Simulation summary

crystal; symmetry; case; functional; remark; result; observed
ZrTaSnS6; Cm; -; optB88-vdW; -; density of states within about 0.2 eV of the Fermi level 0.271 states/eV per atom; -
tetragonal CrMoO6; P4/mmm; at 7.5 GPa; PBEsol; -; density of states within about 0.2 eV of the Fermi level 0.464 states/eV per atom; -
tetragonal VMn2Si; P4/mmm; -1.5% equibiaxial strain in (001); LDA; -; "density of states within about 0.2 eV of the Fermi level 0.938 states/eV per atom; mean Fermi velocity 2.469 10⁵ m/s; largest spin moment on one atom 0.002 μB"; -
monoclinic Ni3SbI3; Pm; with the lattice vectors of Zn3SbI3; PBEsol+SOC; -; "density of states within about 0.2 eV of the Fermi level 1.365 states/eV per atom; largest spin moment on one atom 0.674 μB; largest orbital moment on one atom, in size 0.082 μB"; -
tetragonal dimolybdenum nitride; -; [110] axis strained by +2.4%, remaining dimensions unchanged; r2SCAN; -; "density of states within about 0.2 eV of the Fermi level 0.679 states/eV per atom; energy relative to the unstrained cell 10.98 meV/atom; uniaxial stress, positive in tension 12.05 GPa"; -
shandite-type Rh3Pb2S2; -; +1.6% equibiaxial strain in (0001); PBEsol; -; "density of states within about 0.2 eV of the Fermi level 0.584 states/eV per atom; energy relative to the unstrained cell 5.782 meV/atom; mean in-plane stress, positive in tension 2.961 GPa"; -
tetragonal TaPt6Sn; P4/mmm; -1.5% equibiaxial strain in (001); LAK; -; density of states within about 0.2 eV of the Fermi level 0.482 states/eV per atom; -
Ru7Pt; Fmm2; -2% uniaxial strain along [010]; WC; -; density of states within about 0.2 eV of the Fermi level 0.870 states/eV per atom; -
MnIn; P4/mmm; -; WC; -; "density of states within about 0.2 eV of the Fermi level 0.798 states/eV per atom; mean Fermi velocity 3.921 10⁵ m/s; spin polarisation near the Fermi level -46.27 %; largest spin moment on one atom 3.366 μB"; -
RuTi2O6; P312; +1.5% biaxial strain in the (0001) plane, other dimensions held; r2SCAN; -; "density of states within about 0.2 eV of the Fermi level 0.311 states/eV per atom; spin polarisation near the Fermi level -99.94 %; largest spin moment on one atom 1.386 μB; energy relative to the unstrained cell 7.552 meV/atom; mean in-plane stress, positive in tension 8.052 GPa"; -
Pt7Pd; Fm-3m; +2.25% biaxial strain in the (001) plane, other dimensions held; TM; -; "density of states within about 0.2 eV of the Fermi level 1.965 states/eV per atom; energy relative to the unstrained cell 26.03 meV/atom; mean in-plane stress, positive in tension 11.44 GPa"; -
hexagonal In2Bi3Sb; P-6m2; -4.5% uniaxial strain parallel to [0001]; PBEsol; doubtful: the k-mesh, or the interpolation on it, may be too coarse; "density of states within about 0.2 eV of the Fermi level 0.461 states/eV per atom; energy relative to the unstrained cell 22.51 meV/atom; uniaxial stress, positive in tension -6.473 GPa"; -
cubic Co3IrN; Pm-3m; -; r2SCAN; -; "density of states within about 0.2 eV of the Fermi level 0.939 states/eV per atom; spin polarisation near the Fermi level -78.57 %; largest spin moment on one atom 1.791 μB"; -
tetragonal Ti4MoIr3; I4/mmm; -; MS1; -; density of states within about 0.2 eV of the Fermi level 0.502 states/eV per atom; -
tetragonal MnBiNO; P4/nmm; at 12 GPa; r2SCAN; -; "density of states within about 0.2 eV of the Fermi level 0.429 states/eV per atom; spin polarisation near the Fermi level -79.74 %; largest spin moment on one atom 3.071 μB"; -
rhombohedral PbSi6C3; R3m; -; LDA; -; density of states within about 0.2 eV of the Fermi level 0.158 states/eV per atom; -
Ni6CuCo; P4/mmm; -; WC; -; "density of states within about 0.2 eV of the Fermi level 1.072 states/eV per atom; spin polarisation near the Fermi level -70.02 %; largest spin moment on one atom 1.847 μB"; -
tetragonal MnCoSi; I4mm; -; LDA (VWN); -; "density of states within about 0.2 eV of the Fermi level 0.669 states/eV per atom; mean Fermi velocity 2.636 10⁵ m/s; spin polarisation near the Fermi level 67.62 %; largest spin moment on one atom 1.734 μB"; MnCoSi (TiNiSi type, Pnma): ordered moment = 3 μB (for Mn, approximate)
Ti5TeS3; Cm; on the lattice of Zr5TeS3; LDA; doubtful: a control may not isolate what it is meant to, or may not be quite as described; density of states within about 0.2 eV of the Fermi level 0.761 states/eV per atom; -
cubic GaCdBi2; Fm-3m; -; AM05; doubtful; "density of states within about 0.2 eV of the Fermi level 0.472 states/eV per atom; mean Fermi velocity 9.920 10⁵ m/s"; -
tetragonal Nb5Mo3; P4/mmm; -0.8% uniaxial strain parallel to [001]; PBEsol; -; "density of states within about 0.2 eV of the Fermi level 0.774 states/eV per atom; energy relative to the unstrained cell 1.065 meV/atom; uniaxial stress, positive in tension -2.347 GPa"; -
rhombohedral CrP2Se6; R3; +3% equibiaxial strain in (0001); r2SCAN; -; "density of states within about 0.2 eV of the Fermi level 0.502 states/eV per atom; spin polarisation near the Fermi level 90.55 %; largest spin moment on one atom 2.943 μB"; -
tetragonal Ba2Au3Pb4As; P-4m2; -; HSE06; doubtful; density of states within about 0.2 eV of the Fermi level 0.411 states/eV per atom; -
tetragonal La2Cr2CSi2; I4/mmm; at 2 GPa; PBEsol; -; density of states within about 0.2 eV of the Fermi level 0.887 states/eV per atom; -